DFT results

DFT (LDA) run on rubidium copper selenide RbCu₃Se₂ (P3̄m1, No. 164) finished: ΔHf = -0.35 eV per atom
DFT (LDA) run on GaZn₂NO₂ (Cmc2₁, No. 36) (remark: doubtful: it includes the strain energy of another functional's geometry) finished: ΔHf = -1.40 eV per atom
DFT-r2SCAN run on intermetallic Mg₆NiPtPd₄ (I4/mmm, No. 139) finished: ΔHf = -0.65 eV per atom
DFT (LDA) run on Al₂AgPt₂Zr₃Mg (Amm2, No. 38) (remark: doubtful: it includes the strain energy of another functional's geometry) finished: ΔHf = -0.70 eV per atom
PET-OMAD-S (machine-learned potential) run on gold indium selenide AuInSe₂ (P1, No. 1) finished: ΔHf = -0.26 eV per atom
SevenNet-l3i5 (machine-learned potential) run on AgBa₂SbO₆ (I4/m, No. 87) finished: ΔHf = -1.68 eV per atom
SevenNet-l3i5 (machine-learned potential) run on magnesium zinc selenide Mg₃Zn₂Se₅ (I4̄m2, No. 119) finished: ΔHf = -1.02 eV per atom
DFT-PBEsol run on intermetallic TiNbRu₄Al₂ (P4/mmm, No. 123) finished: ΔHf = -0.70 eV per atom
DFT (LDA) run on CsNaLiSb (R3m) finished: ΔHf = -0.50 eV per atom
PET-OMat-S+D3(BJ) (machine-learned potential) run on sodium calcium antimonide NaCaSb (F4̄3m, No. 216) finished: ΔHf = -0.75 eV per atom
optB88-vdW run on Sc₄C₂SbAs (P6̄m2, No. 187) finished: ΔHf = -0.93 eV per atom
DFT-HSE06 run on Ti₄S₅Te₃ (P3m1, No. 156) (remark: doubtful: it includes the strain energy of another functional's geometry) finished: ΔHf = -1.20 eV per atom
DFT (LDA) run on B3N2P (P3m1) (remark: doubtful: it includes the strain energy of another functional's geometry) finished: ΔHf = -0.71 eV per atom
rev-vdW-DF2 run on titanium molybdenum tungsten boride Ti₃Mo₂WB₆ (C2, No. 5) (remark: doubtful: it includes the strain energy of another functional's geometry) finished: ΔHf = -0.82 eV per atom
r2SCAN+SOC run on barium lanthanum silver sulfide BaLaAgS₃ (Cmcm, No. 63) (remark: doubtful: it includes the strain energy of another functional's geometry) finished: ΔHf = -1.96 eV per atom
DFT-HSE06 run on AuPd2In3 (P4/mmm) finished: ΔHf = -0.53 eV per atom
r2SCAN-L run on Pt6MgAl (Fm-3m) finished: ΔHf = -0.62 eV per atom
PET-OMAD-S+D3(BJ) (machine-learned potential) run on InZnTlI₂Br₄ (C2, No. 5) finished: ΔHf = -0.94 eV per atom
PET-OMAD-S (machine-learned potential) run on indium gallium arsenide InGaAs₂ (P4/nmm, No. 129) finished: ΔHf = -0.01 eV per atom
DFT-r2SCAN run on Bi₂LaO₄Br (P4/mmm, No. 123) finished: ΔHf = -2.15 eV per atom
DFT-PBEsol run on Ni₂Ir₂GeSi (P4mm, No. 99) finished: ΔHf = -0.35 eV per atom
DFT-PBEsol run on intermetallic SrGa₃Al₄ (P4/mmm, No. 123) finished: ΔHf = -0.21 eV per atom
optB88-vdW run on CdSnN2 (I-42d) finished: ΔHf = 0.14 eV per atom
MACE-MPA-0 (machine-learned potential) run on MnWV4 (F-43m) finished: ΔHf = 0.08 eV per atom